DFT results

compound  symmetry  system  functional  ionization energy [eV]
(11-20)-oriented ordered PbS0.75Se0.25 surface  R-3m, #166  10.5 Å thick film  HSE03  4.54
(100)-oriented ScAlO3 surface  C2/m, #12  10.6 Å thick film  PBEsol  7.37